formula & system & method & remark & thermodynamic transition level ε(-1/-2) referenced to the valence band maximum of monoclinic HfO$_2$ [eV] \\
\hline
Ti on Hf's site near the interface of monoclinic HfO2(001) on amorphous SiO2 & depth 0.8 Å into m-HfO$_2$ measured from interface 2, 7 O neighbours & HISS & one site in one model; one charge is only metastable; the same calculation in HSE06 missed its lab check & 7.17 \\